Calculations on trigonal ordered Zn2Ge0.5Si0.5O4 in P3m1 with PBEsol yield a density ρ of 5.316 g cm⁻³, a nearest-neighbor distance averaged over all atoms of 1.817 angstrom, a lattice constant a of 5.986 angstrom, a c of 4.935 angstrom and a mean distance d_avg of the 6 nearest atoms from the Zn site of 2.135 angstrom.
Calculations on trigonal TiCrN2 in P3m1 with PBE yield a density ρ of 4.617 g cm⁻³, a nearest-neighbor distance averaged over all atoms of 1.948 angstrom, a lattice constant a of 3.215 angstrom, a c of 5.137 angstrom and a mean distance d_avg of the 4 nearest atoms from the Cr site of 1.935 angstrom.
With PBEsol, we obtain for Sr2RuPbO6 in I4/m a density ρ of 6.988 g cm⁻³, a nearest-neighbor distance averaged over all atoms of 2.106 angstrom, a lattice constant a of 5.697 angstrom, a c of 8.487 angstrom and a mean distance d_avg of the 6 nearest atoms from the Pb site of 2.261 angstrom.
With PBEsol, we obtain for hexagonal ordered InGa0.5Al0.5O3 in P-6m2 a density ρ of 6.229 g cm⁻³, a nearest-neighbor distance averaged over all atoms of 1.964 angstrom, a lattice constant a of 3.293 angstrom, a c of 11.98 angstrom and a mean distance d_avg of the 6 nearest atoms from the In site of 2.183 angstrom.
When Si (Fd-3m) is measured, the density is 2.3 g/cm³ (298 K, rounded value). With PBEsol, we obtain for hexagonal silicon in P63/mmc a density ρ of 3.321 g cm⁻³, a nearest-neighbor distance averaged over all atoms of 2.676 angstrom, a lattice constant a of 2.676 angstrom, a c of 9.060 angstrom and a mean distance d_avg of the 12 nearest atoms from the Si site of 2.709 angstrom.
Calculations on BaSr2Hf3O9 in P4/mmm with r2SCAN yield a density ρ of 7.824 g cm⁻³, a nearest-neighbor distance averaged over all atoms of 2.225 angstrom, a lattice constant a of 4.125 angstrom, a c of 12.38 angstrom and a mean distance d_avg of the 6 nearest atoms from the Hf site of 2.062 angstrom.
With PBEsol, we obtain for monoclinic Mo2NbCN2 in Pm a density ρ of 8.258 g cm⁻³, a nearest-neighbor distance averaged over all atoms of 2.028 angstrom, a lattice constant a of 5.058 angstrom, a cell parameter along the b axis of 2.853 angstrom, a c of 5.176 angstrom and a conventional-cell β of 119.0 °.
With PBE, we obtain for Al5N2P2As in Cm a density ρ of 3.037 g cm⁻³, a nearest-neighbor distance averaged over all atoms of 2.076 angstrom, a lattice constant a of 18.81 angstrom, a cell parameter along the b axis of 3.585 angstrom, a c of 5.046 angstrom and a conventional-cell β of 105.5 °.
With PBE, we obtain for MgMnAs2 in R3m a density ρ of 3.921 g cm⁻³, a nearest-neighbor distance averaged over all atoms of 2.415 angstrom, a lattice constant a of 4.189 angstrom, a c of 19.15 angstrom and a mean distance d_avg of the 4 nearest atoms from the Mn site of 2.414 angstrom.
Experimentally, HgTe (F-43m) has a density of 8.17 g/cm³ and a = 6.43 Å (300 K). With PBE, we obtain for HgTe in F-43m a density ρ of 7.382 g cm⁻³, a nearest-neighbor distance averaged over all atoms of 2.884 angstrom, a lattice constant a of 6.659 angstrom and a mean distance d_avg of the 4 nearest atoms from the Hg site of 2.884 angstrom.
With r2SCAN, we obtain for tetragonal Li2HgSiTe4 in I-42m a density ρ of 5.115 g cm⁻³, a nearest-neighbor distance averaged over all atoms of 2.619 angstrom, a lattice constant a of 6.226 angstrom, a c of 12.61 angstrom and a mean distance d_avg of the 4 nearest atoms from the Li site of 2.724 angstrom.
Calculations on rhombohedral RuNi3Sn4 in R3 with PBE yield a density ρ of 9.351 g cm⁻³, a nearest-neighbor distance averaged over all atoms of 2.657 angstrom, a lattice constant a of 7.224 angstrom, a c of 8.865 angstrom and a mean distance d_avg of the 13 nearest atoms from the Ru site of 2.937 angstrom.